bcc Mo(110) / 3 atomic planes of N-terminated rock-salt TiN(111) / hcp Ru(0001) junction, bottom-to-top order, 14:12:15 commensurate interface supercell (surface cells per layer), max. strain 3.8%, layer-to-layer twist of close-packed rows 0°, then 19° by PBEsol + Landauer transport (remark: the same calculation in r2SCAN missed its lab check on sharp joins of pure metals; an idealized interface) -> Sharvin-corrected specific resistance 2.85 fΩ m², average probability that an electron coming from the lower Mo is reflected 77.4 %, 1 − T̄ for electrons incident from the upper Ru (T̄ = mean transmission probability) 83.2 %, specific Landauer conductance (per unit area) 0.2812 ×10¹⁵ S/m²